First-principles data

Crystal; Space group; Functional; Result
Sr5Al5Si; P-6m2; DFT (r2SCAN); "plasma frequency 2.51 eV; rms Fermi velocity 4.39 ×10⁵ m/s; resistivity times mean free path 36.0 ×10⁻¹⁶ Ω m²; lowest plasma frequency 2.39 eV; highest plasma frequency 2.57 eV; resistivity times mean free path along best axis 34.0 ×10⁻¹⁶ Ω m²"
Sr2Ag6P5; I4/mmm; DFT (r2SCAN); "plasma frequency 2.92 eV; rms Fermi velocity 5.94 ×10⁵ m/s; resistivity times mean free path 35.8 ×10⁻¹⁶ Ω m²; lowest plasma frequency 2.55 eV; highest plasma frequency 3.09 eV; resistivity times mean free path along best axis 32.6 ×10⁻¹⁶ Ω m²"
SrCaPtAu; F-43m; DFT (r2SCAN); "plasma frequency 5.48 eV; rms Fermi velocity 7.25 ×10⁵ m/s; resistivity times mean free path 13.2 ×10⁻¹⁶ Ω m²"
Hf3FeRu4 intermetallic; P4/mmm; DFT (r2SCAN); "plasma frequency 4.33 eV; rms Fermi velocity 6.74 ×10⁵ m/s; resistivity times mean free path 18.7 ×10⁻¹⁶ Ω m²; lowest plasma frequency 3.95 eV; highest plasma frequency 4.50 eV; resistivity times mean free path along best axis 17.2 ×10⁻¹⁶ Ω m²"
potassium calcium selenide K8CaSe6; I-42m; r²SCAN+rVV10; "plasma frequency 2.22 eV; rms Fermi velocity 3.91 ×10⁵ m/s; resistivity times mean free path 109 ×10⁻¹⁶ Ω m²; lowest plasma frequency 0.21 eV; highest plasma frequency 3.83 eV; resistivity times mean free path along best axis 41.7 ×10⁻¹⁶ Ω m²"
vanadium digermanide; Fddd; DFT (r2SCAN); "plasma frequency 3.37 eV; rms Fermi velocity 3.95 ×10⁵ m/s; resistivity times mean free path 18.9 ×10⁻¹⁶ Ω m²; lowest plasma frequency 3.15 eV; highest plasma frequency 3.61 eV; resistivity times mean free path along best axis 15.7 ×10⁻¹⁶ Ω m²"
gallium chromium oxide GaCr2O6; P4_2/mnm; r²SCAN+U; "plasma frequency 1.39 eV; rms Fermi velocity 1.50 ×10⁵ m/s; resistivity times mean free path 41.3 ×10⁻¹⁶ Ω m²; lowest plasma frequency 1.30 eV; highest plasma frequency 1.57 eV; resistivity times mean free path along best axis 34.3 ×10⁻¹⁶ Ω m²"
β-yttrium trialuminide; R-3m; DFT (r2SCAN); "plasma frequency 4.14 eV; rms Fermi velocity 6.41 ×10⁵ m/s; resistivity times mean free path 19.4 ×10⁻¹⁶ Ω m²; lowest plasma frequency 4.05 eV; highest plasma frequency 4.32 eV; resistivity times mean free path along best axis 18.6 ×10⁻¹⁶ Ω m²"
zirconium ditelluride; C2/m; r²SCAN+rVV10; "plasma frequency 2.68 eV; rms Fermi velocity 5.12 ×10⁵ m/s; resistivity times mean free path 36.8 ×10⁻¹⁶ Ω m²; lowest plasma frequency 1.46 eV; highest plasma frequency 3.19 eV; resistivity times mean free path along best axis 25.6 ×10⁻¹⁶ Ω m²"
Hf3Pd7; C2/m; DFT (r2SCAN); "plasma frequency 2.57 eV; rms Fermi velocity 2.82 ×10⁵ m/s; resistivity times mean free path 26.3 ×10⁻¹⁶ Ω m²; lowest plasma frequency 1.38 eV; highest plasma frequency 3.17 eV; resistivity times mean free path along best axis 18.4 ×10⁻¹⁶ Ω m²"
Sr2LaAu intermetallic; P4mm; DFT (r2SCAN); "plasma frequency 2.02 eV; rms Fermi velocity 2.91 ×10⁵ m/s; resistivity times mean free path 39.8 ×10⁻¹⁶ Ω m²; lowest plasma frequency 0.78 eV; highest plasma frequency 2.42 eV; resistivity times mean free path along best axis 28.4 ×10⁻¹⁶ Ω m²"
ZrNbFe intermetallic; Amm2; DFT (r2SCAN); "plasma frequency 1.62 eV; rms Fermi velocity 1.46 ×10⁵ m/s; resistivity times mean free path 29.8 ×10⁻¹⁶ Ω m²; lowest plasma frequency 0.88 eV; highest plasma frequency 1.91 eV; resistivity times mean free path along best axis 21.6 ×10⁻¹⁶ Ω m²"
yttrium platinum gold germanide Y2Pt3AuGe4; P-4m2; DFT (r2SCAN); "plasma frequency 5.20 eV; rms Fermi velocity 6.98 ×10⁵ m/s; resistivity times mean free path 13.3 ×10⁻¹⁶ Ω m²; lowest plasma frequency 4.27 eV; highest plasma frequency 5.61 eV; resistivity times mean free path along best axis 11.4 ×10⁻¹⁶ Ω m²"
WRh2Pd4; C2/m; DFT (r2SCAN); "plasma frequency 3.89 eV; rms Fermi velocity 3.58 ×10⁵ m/s; resistivity times mean free path 12.8 ×10⁻¹⁶ Ω m²; lowest plasma frequency 3.68 eV; highest plasma frequency 4.03 eV; resistivity times mean free path along best axis 12.6 ×10⁻¹⁶ Ω m²"
YGeSe; P4/nmm; DFT (r2SCAN); "plasma frequency 5.30 eV; rms Fermi velocity 8.68 ×10⁵ m/s; resistivity times mean free path 18.1 ×10⁻¹⁶ Ω m²; lowest plasma frequency 0.94 eV; highest plasma frequency 6.46 eV; resistivity times mean free path along best axis 12.4 ×10⁻¹⁶ Ω m²"
platinum rhodium selenide Pt2RhSe6; C2/m; r²SCAN+rVV10; "plasma frequency 3.04 eV; rms Fermi velocity 5.99 ×10⁵ m/s; resistivity times mean free path 33.9 ×10⁻¹⁶ Ω m²; lowest plasma frequency 2.43 eV; highest plasma frequency 3.60 eV; resistivity times mean free path along best axis 23.8 ×10⁻¹⁶ Ω m²"
ordered Ba0.5Ca0.5Zn5; Pmmm; DFT (r2SCAN); "plasma frequency 4.93 eV; rms Fermi velocity 7.05 ×10⁵ m/s; resistivity times mean free path 15.6 ×10⁻¹⁶ Ω m²; lowest plasma frequency 3.86 eV; highest plasma frequency 6.10 eV; resistivity times mean free path along best axis 11.2 ×10⁻¹⁶ Ω m²"
TiNi2Pd intermetallic; P4/mmm; DFT (r2SCAN); "plasma frequency 2.59 eV; rms Fermi velocity 3.67 ×10⁵ m/s; resistivity times mean free path 35.2 ×10⁻¹⁶ Ω m²; lowest plasma frequency 2.44 eV; highest plasma frequency 2.66 eV; resistivity times mean free path along best axis 34.4 ×10⁻¹⁶ Ω m²"
La2CuGa3 intermetallic; P-6m2; DFT (r2SCAN); "plasma frequency 3.27 eV; rms Fermi velocity 3.56 ×10⁵ m/s; resistivity times mean free path 18.5 ×10⁻¹⁶ Ω m²; lowest plasma frequency 2.50 eV; highest plasma frequency 3.59 eV; resistivity times mean free path along best axis 16.0 ×10⁻¹⁶ Ω m²"
SrAg3Ga2 intermetallic; C2/m; DFT (r2SCAN); "plasma frequency 4.46 eV; rms Fermi velocity 6.11 ×10⁵ m/s; resistivity times mean free path 16.3 ×10⁻¹⁶ Ω m²; lowest plasma frequency 3.82 eV; highest plasma frequency 5.10 eV; resistivity times mean free path along best axis 13.2 ×10⁻¹⁶ Ω m²"
LaScAgAl; F-43m; DFT (r2SCAN); "plasma frequency 2.61 eV; rms Fermi velocity 2.79 ×10⁵ m/s; resistivity times mean free path 21.9 ×10⁻¹⁶ Ω m²"
Sr2Ni3Zn2 intermetallic; C2/m; DFT (r2SCAN); "plasma frequency 3.23 eV; rms Fermi velocity 3.77 ×10⁵ m/s; resistivity times mean free path 20.1 ×10⁻¹⁶ Ω m²; lowest plasma frequency 2.41 eV; highest plasma frequency 4.10 eV; resistivity times mean free path along best axis 14.0 ×10⁻¹⁶ Ω m²"
rubidium thallium fluoride RbTl4F12; Im-3m; DFT (r2SCAN); "plasma frequency 2.73 eV; rms Fermi velocity 9.41 ×10⁵ m/s; resistivity times mean free path 61.9 ×10⁻¹⁶ Ω m²"
BaSrMgAg intermetallic; Amm2; DFT (r2SCAN); "plasma frequency 3.11 eV; rms Fermi velocity 4.59 ×10⁵ m/s; resistivity times mean free path 25.1 ×10⁻¹⁶ Ω m²; lowest plasma frequency 2.58 eV; highest plasma frequency 3.53 eV; resistivity times mean free path along best axis 21.0 ×10⁻¹⁶ Ω m²"
Ba2CaAl intermetallic; Imm2; DFT (r2SCAN); "plasma frequency 2.04 eV; rms Fermi velocity 3.50 ×10⁵ m/s; resistivity times mean free path 44.9 ×10⁻¹⁶ Ω m²; lowest plasma frequency 1.32 eV; highest plasma frequency 2.84 eV; resistivity times mean free path along best axis 26.8 ×10⁻¹⁶ Ω m²"
GdPb3; Pm-3m; DFT (r2SCAN); "plasma frequency 6.00 eV; rms Fermi velocity 7.80 ×10⁵ m/s; resistivity times mean free path 11.8 ×10⁻¹⁶ Ω m²"
HfAu4In intermetallic; C2/m; DFT (r2SCAN); "plasma frequency 3.71 eV; rms Fermi velocity 7.59 ×10⁵ m/s; resistivity times mean free path 28.5 ×10⁻¹⁶ Ω m²; lowest plasma frequency 2.80 eV; highest plasma frequency 4.56 eV; resistivity times mean free path along best axis 20.1 ×10⁻¹⁶ Ω m²"
CoNiZn2; P4/mmm; DFT (r2SCAN); "plasma frequency 3.72 eV; rms Fermi velocity 4.14 ×10⁵ m/s; resistivity times mean free path 16.3 ×10⁻¹⁶ Ω m²; lowest plasma frequency 3.59 eV; highest plasma frequency 3.79 eV; resistivity times mean free path along best axis 16.2 ×10⁻¹⁶ Ω m²"
LaAgSn2; Cmcm; DFT (r2SCAN); "plasma frequency 3.37 eV; rms Fermi velocity 5.45 ×10⁵ m/s; resistivity times mean free path 25.1 ×10⁻¹⁶ Ω m²; lowest plasma frequency 3.28 eV; highest plasma frequency 3.45 eV; resistivity times mean free path along best axis 23.6 ×10⁻¹⁶ Ω m²"
iron nickel silicide FeNiSi; Pnma; DFT (r2SCAN); "plasma frequency 1.84 eV; rms Fermi velocity 2.07 ×10⁵ m/s; resistivity times mean free path 32.9 ×10⁻¹⁶ Ω m²; lowest plasma frequency 1.55 eV; highest plasma frequency 1.98 eV; resistivity times mean free path along best axis 27.7 ×10⁻¹⁶ Ω m²"
La6CoCu2; P21/c; DFT (r2SCAN); "plasma frequency 1.96 eV; rms Fermi velocity 2.16 ×10⁵ m/s; resistivity times mean free path 30.1 ×10⁻¹⁶ Ω m²; lowest plasma frequency 1.76 eV; highest plasma frequency 2.18 eV; resistivity times mean free path along best axis 24.5 ×10⁻¹⁶ Ω m²"
Tl2Te2Se3; C2/m; r²SCAN+rVV10; "plasma frequency 4.02 eV; rms Fermi velocity 8.02 ×10⁵ m/s; resistivity times mean free path 26.1 ×10⁻¹⁶ Ω m²; lowest plasma frequency 0.93 eV; highest plasma frequency 5.63 eV; resistivity times mean free path along best axis 14.4 ×10⁻¹⁶ Ω m²"